First-principles data

SevenNet-l3i5 (machine-learned potential) gives Mg3SSe2 (#156) (-0.5% uniaxial strain along [11-20]) an energy relative to the unstrained structure of 0.098 meV/atom and a σ (uniaxial, tension positive) of -0.246 GPa.
PET-MAD-S 1.6 (machine-learned potential) predicts that In2GaN3 (P3m1) (+1.5% shear strain between [1-100] and [0001]) has an energy relative to the unstrained structure of 0.564 meV/atom and a shear stress σs of 0.832 GPa.
EAM (force field) gives TaWMo2 (#10) (+1% biaxial strain in the (001) plane) an energy relative to the unstrained structure of 4.446 meV/atom and an avg. in-plane stress (+ = tension) of 4.331 GPa.
PET-OMAD-S (machine-learned potential) gives W2Ti2C3Si (#164) (+1.2% shear strain between [11-20] and [1-100]) an energy relative to the unstrained structure of 0.634 meV/atom and a shear stress σs of 1.486 GPa.
Buckingham (force field) gives rutile TiO2 (#136) (+4.5% shear strain between [001] and [100]) an energy relative to the unstrained structure of 7.853 meV/atom and a shear stress σs of 5.514 GPa.
PBE gives Y2TaAsO8 (Cm) (-3% biaxial strain in the (100) plane) an energy relative to the unstrained structure of 20.19 meV/atom and an avg. in-plane stress (+ = tension) of -8.760 GPa.
MACE-MPA-0 (machine-learned potential) gives CaCeZr2O7 (#74) (+3% biaxial strain in the (100) plane, other dimensions held) an energy relative to the unstrained structure of 23.67 meV/atom and an avg. in-plane stress (+ = tension) of 8.499 GPa.
PBEsol predicts that TaWC2 (#123) (+1.2% biaxial strain in the (001) plane) (remark: doubtful) has an energy relative to the unstrained structure of 8.080 meV/atom.
PET-OMat-S+D3(BJ) (machine-learned potential) predicts that ordered Hf0.2Zr0.8O2 (#87) (+1.5% biaxial strain in the (001) plane, other dimensions held) has an energy relative to the unstrained structure of 9.339 meV/atom and an avg. in-plane stress (+ = tension) of 8.904 GPa.
PET-OMAD-S (machine-learned potential) predicts that CuO (#131) (-0.75% biaxial strain in the (001) plane) has an energy relative to the unstrained structure of 0.615 meV/atom and an avg. in-plane stress (+ = tension) of -1.241 GPa.
MACE-MPA-0 (machine-learned potential) gives zinc-blende AlSb (+1% uniaxial strain along [111], other dimensions held) an energy relative to the unstrained structure of 0.887 meV/atom and a σ (uniaxial, tension positive) of 0.944 GPa.
rev-vdW-DF2 gives cubic InP (#216) (+2% biaxial strain in the (001) plane) an energy relative to the unstrained structure of 5.119 meV/atom and an avg. in-plane stress (+ = tension) of 1.554 GPa.
GFN1-xTB (tight binding) predicts that Ga2AlP3 (#156) (-0.5% biaxial strain in the (11-20) plane) has an energy relative to the unstrained structure of 0.483 meV/atom and an avg. in-plane stress (+ = tension) of -0.713 GPa.
r2SCAN gives ordered In0.75Ga0.25Se (#121) (-0.75% uniaxial strain along [001]) an energy relative to the unstrained structure of 0.349 meV/atom and a σ (uniaxial, tension positive) of -0.528 GPa.
rigid-ion Morse (force field) gives Ba2ZrTiO6 (#99) (+1% uniaxial strain along [100]) (remark: doubtful) an energy relative to the unstrained structure of 1.107 meV/atom and a σ (uniaxial, tension positive) of 2.551 GPa.
PBE predicts that rock-salt NaF (Fm-3m) (-2% biaxial strain in the (111) plane) has an energy relative to the unstrained structure of 3.602 meV/atom and an avg. in-plane stress (+ = tension) of -1.939 GPa.
GFN1-xTB (tight binding) gives zinc-blende InAs (-1.2% biaxial strain in the (111) plane) an energy relative to the unstrained structure of 1.914 meV/atom and an avg. in-plane stress (+ = tension) of -0.922 GPa.
PET-OMat-S+D3(BJ) (machine-learned potential) predicts that hexagonal LiIO3 (+3% uniaxial strain along [0001], other dimensions held) has an energy relative to the unstrained structure of 1.988 meV/atom and a σ (uniaxial, tension positive) of 1.632 GPa.
rigid-ion Morse (force field) gives K2NiF4-type Sr2SnO4 (#139) (-1.6% biaxial strain in the (110) plane) an energy relative to the unstrained structure of 5.391 meV/atom and an avg. in-plane stress (+ = tension) of -3.691 GPa.
PET-OMAD-S (machine-learned potential) predicts that an ultrathin sheet of WMo2S6 (+3.6% biaxial strain in its plane) has an energy relative to the unstrained structure of 36.96 meV/atom and an average in-plane stress σ2D (+ tensile, − compressive) of 5.393 N/m.
MACE-MPA-0 (machine-learned potential) gives TaVO4 (#65) (+1.6% biaxial strain in the (001) plane) an energy relative to the unstrained structure of 5.145 meV/atom and an avg. in-plane stress (+ = tension) of 4.393 GPa.
PBEsol predicts that ordered Hf0.5Zr0.5O2 (#65) (+1.5% biaxial strain in the (001) plane) has an energy relative to the unstrained structure of 5.885 meV/atom and an avg. in-plane stress (+ = tension) of 5.214 GPa.
PBE predicts that Na2LiClBr2 (P3m1) (-3% biaxial strain in the (0001) plane) has an energy relative to the unstrained structure of 6.336 meV/atom and an avg. in-plane stress (+ = tension) of -1.444 GPa.
r2SCAN gives a sheet of C (+2% uniaxial strain in its plane, at right angles to a shortest lattice vector, other dimensions held) (remark: doubtful: the k-mesh, or the interpolation on it, may be too coarse) an energy relative to the unstrained structure of 9.655 meV/atom and a uniaxial stress (tension positive) of 6.791 N/m.